Computed values

When Bi replacing Zr in tetragonal HfZr<sub>2</sub>NbN<sub>4</sub> (space group P4/mmm, No. 123) (1 in 8) is calculated with optB88-vdW (remark: doubtful: it includes the strain energy of another functional's geometry), the substitution energy is 8.2 eV.